As1 Hf1 V1 in #62
functional: r2SCAN meta-GGA
elongation of the equilibrium crystal shape: 1.07
equilibrium morphology flatness: 1.01
largest {hkl} Wulff area fraction: 33 %
average surface energy of the equilibrium crystal shape: 1.836 J m-2
E<sub>form</sub> (5 nm NP): -0.649 eV atom⁻¹
Wadell sphericity of the Wulff polyhedron: 0.94

MgFeGe in P4/nmm
functional: r2SCAN meta-GGA
elongation of the equilibrium crystal shape: 1
equilibrium morphology flatness: 1.2
largest {hkl} Wulff area fraction: 49 %
average surface energy of the equilibrium crystal shape: 1.07 J m-2
E<sub>form</sub> (5 nm NP): -0.027 eV atom⁻¹
Wadell sphericity of the Wulff polyhedron: 0.93

Cs3 I9 Sb2 in #164
functional: r2SCAN+rVV10
elongation of the equilibrium crystal shape: 1
equilibrium morphology flatness: 1.28
largest {hkl} Wulff area fraction: 40 %
average surface energy of the equilibrium crystal shape: 0.16 J m-2
E<sub>form</sub> (5 nm NP): -0.972 eV atom⁻¹
Wadell sphericity of the Wulff polyhedron: 0.90

Lu2 O6 W1 in #13
functional: r2SCAN+U
elongation of the equilibrium crystal shape: 1.01
equilibrium morphology flatness: 1.056
largest {hkl} Wulff area fraction: 42 %
average surface energy of the equilibrium crystal shape: 1.10 J m-2
E<sub>form</sub> (5 nm NP): -3.173 eV atom⁻¹
Wadell sphericity of the Wulff polyhedron: 0.90

Be1 O3 Sr2 in #64
functional: r2SCAN meta-GGA
elongation of the equilibrium crystal shape: 1.02
equilibrium morphology flatness: 1.266
largest {hkl} Wulff area fraction: 38 %
average surface energy of the equilibrium crystal shape: 0.84 J m-2
E<sub>form</sub> (5 nm NP): -2.878 eV atom⁻¹
Wadell sphericity of the Wulff polyhedron: 0.90

Cs1 Se3 Y1 Zn1 in #63
functional: r2SCAN+rVV10
elongation of the equilibrium crystal shape: 1.18
equilibrium morphology flatness: 1.323
largest {hkl} Wulff area fraction: 42 %
average surface energy of the equilibrium crystal shape: 0.46 J m-2
E<sub>form</sub> (5 nm NP): -1.551 eV atom⁻¹
Wadell sphericity of the Wulff polyhedron: 0.88

LiInTeS in I212121
functional: r2SCAN+rVV10
elongation of the equilibrium crystal shape: 1.1
equilibrium morphology flatness: 1.029
largest {hkl} Wulff area fraction: 24 %
average surface energy of the equilibrium crystal shape: 0.53 J m-2
E<sub>form</sub> (5 nm NP): -0.795 eV atom⁻¹
Wadell sphericity of the Wulff polyhedron: 0.94

Mn4 N3 in #139
functional: r2SCAN meta-GGA
elongation of the equilibrium crystal shape: 1.32
equilibrium morphology flatness: 1
largest {hkl} Wulff area fraction: 73 %
average surface energy of the equilibrium crystal shape: 0.92 J m-2
E<sub>form</sub> (5 nm NP): -0.471 eV atom⁻¹
Wadell sphericity of the Wulff polyhedron: 0.80